Simulation summary

[LAK + defect scattering theory] Al3Ta in I4/mmm, interstitial C next to a vacancy of Al, vacancy on the 2b Al site, D022 structure (remark: not checked against measurements; only the initial slope, as a whole at.% may add far less; spin-orbit coupling would change it): orientationally averaged specific residual resistivity (dilute limit) = 35.3 μΩ cm per at.%
[RPBE + defect scattering theory] orthorhombic PdSi (palladium monosilicide) in Pnma, rearranged defect that replaces one Si with C (remark: not checked against measurements; less reliable, as a host atom has left its site): orientationally averaged specific residual resistivity (dilute limit) = 47.5 μΩ cm per at.%
[RPBE + defect scattering theory] rhombohedral MoAl5 in R-3c, reconfigured defect derived from C substituting for Al, relaxed from the 12c Al position (remark: not checked against measurements; a host atom left its site as it relaxed; another form has nearly the same energy): orientationally averaged specific residual resistivity (dilute limit) = 53.4 μΩ cm per at.%
[PBEsol + defect scattering theory] CuAl in C2/m, interstitial N next to a vacancy of Cu, vacancy on the 2a Cu site, cell with β = 125° (remark: not checked against measurements): orientationally averaged specific residual resistivity (dilute limit) = 25.2 μΩ cm per at.%
[LAK + defect scattering theory] trigonal Al3Pd2 in P-3m1, N at a vacancy of Pd near Pd on Al's site, substituting one 2d Al atom (remark: not checked against measurements): orientationally averaged specific residual resistivity (dilute limit) = 35.8 μΩ cm per at.%
[RPBE + defect scattering theory] orthorhombic CaSi (calcium monosilicide) in Cmcm, complex of an interstitial C atom and a vacant Ca site, in a hole beside the vacant site (remark: not checked against measurements): orientationally averaged specific residual resistivity (dilute limit) = 69.7 μΩ cm per at.%
[RPBE + defect scattering theory] tetragonal W5Si3 (pentatungsten trisilicide) in I4/mcm, added W atom, on a Si site, having kicked out the Si atom (remark: not checked against measurements; less reliable, as a host atom has left its site; spin-orbit coupling would change it): orientationally averaged specific residual resistivity (dilute limit) = 127 μΩ cm per at.%
[LAK + defect scattering theory] cubic RhSi (rhodium monosilicide) in P213, added Si atom, on a Rh site, having kicked out the Rh atom (remark: not checked against measurements; only the initial slope, as a whole at.% may add far less; may not be converged with the cell's size; a host atom left its site as it relaxed): residual resistivity increase per at.% of defects, dilute limit = 650 μΩ cm per at.%
[LAK + defect scattering theory] tetragonal Zr2Si (dizirconium silicide) in I4/mcm, reconfigured defect derived from C substituting for Zr (remark: not checked against measurements; a host atom left its site as it relaxed): orientationally averaged specific residual resistivity (dilute limit) = 65.1 μΩ cm per at.%
[r2SCAN + defect scattering theory] Al2Lu in Fd-3m, interstitial N next to a vacancy of Lu (remark: not checked against measurements): residual resistivity increase per at.% of defects, dilute limit = 47.3 μΩ cm per at.%
[PBEsol + defect scattering theory] orthorhombic Ru2Si in Pnma, added Ru atom, on a Si site, having kicked out the Si atom (remark: not checked against measurements; less reliable, as a host atom has left its site; may depend on the cell's size): orientationally averaged specific residual resistivity (dilute limit) = 110 μΩ cm per at.%
[RPBE + defect scattering theory] orthorhombic TiSi2 (titanium disilicide) in Cmcm, interstitial O atom (remark: not checked against measurements): orientationally averaged specific residual resistivity (dilute limit) = 33.4 μΩ cm per at.%
[RPBE + defect scattering theory] orthorhombic HfSi2 (hafnium disilicide) in Cmcm, complex of an interstitial N atom and a vacant Hf site (remark: not checked against measurements): orientationally averaged specific residual resistivity (dilute limit) = 72.8 μΩ cm per at.%
[PBEsol + defect scattering theory] cubic Mo3Si (trimolybdenum silicide) in Pm-3n, added Mo atom, on a Si site, having kicked out the Si atom (remark: not checked against measurements; less reliable, as a host atom has left its site): residual resistivity increase per at.% of defects, dilute limit = 49.2 μΩ cm per at.%
[LAK + defect scattering theory] trigonal Al3Ni2 in P-3m1, complex of an interstitial Ru atom and a vacant Al site, vacancy on the 1a Al site, in a hole beside the vacant site (remark: not checked against measurements): orientationally averaged specific residual resistivity (dilute limit) = 34.5 μΩ cm per at.%
[r2SCAN + defect scattering theory] cubic Al3Zr (zirconium trialuminide) in Pm-3m, complex of an interstitial C atom and a vacant Al site (remark: not checked against measurements): residual resistivity increase per at.% of defects, dilute limit = 13.1 μΩ cm per at.%